Calculated properties

1. Li2TaNbO6 (R-3), +1.6% uniaxial strain along [0001]: DFT (LDA) mean ε_trans -0.507 %
2. tetragonal Ba2TiSnO6 (P4/mmm), under uniaxial strain of -2.4% in the [001] direction: DFT-r2SCAN mean ε_trans 0.631 %
3. trigonal AuCuSn2 (P-3m1), under uniaxial strain of -1.5% in the [1-100] direction: DFT-PBE mean ε_trans 0.642 %
4. trigonal Ga3NAs2 (P3m1), under uniaxial strain of -1% in the [0001] direction: DFT-PBE mean ε_trans 0.235 %
5. trigonal W3MoB8 (P3m1), under uniaxial strain of +0.8% in the [0001] direction: DFT-PBE mean ε_trans -0.187 %
6. trigonal W2SSe3 (P3m1), under uniaxial strain of +1% in the [1-100] direction: PBE+D3(BJ) mean ε_trans -0.154 %
7. trigonal B3NP2 (P3m1), under uniaxial strain of -0.75% in the [11-20] direction: DFT-PBE mean ε_trans 0.167 %
8. CaTi4P6O24 (R-3), +1.5% uniaxial strain along [0001]: DFT-PBEsol mean ε_trans -0.711 %